{"formula": "[MoO₂(C₃H₂O₄)(C₃H₃O₄)(OH)]²⁻ anion in water", "case": "distorted octahedral, singlet, ligand bound by 3 carboxyl O, protonated at carboxyl O; ligand, in any protonation state: malonate", "xc": "ωB97M-V/SMD//B3LYP-D4 with no outer waters", "smallest Wiberg bond index for carboxy O atoms bound to Mo": 0.21, "greatest Wiberg BO of any Mo–O(carboxy) bond": 0.46, "min. Wiberg BO for Mo–O(oxo)": 1.66, "highest Mo–oxo Wiberg bond order": 1.73, "Mo-OH bond order (Wiberg)": 0.82}